Simulation summary

GaAlSe2 (P-6m2) by SCAN+rVV10 → hole conductivity effective mass (directional harmonic mean) 0.402 m_0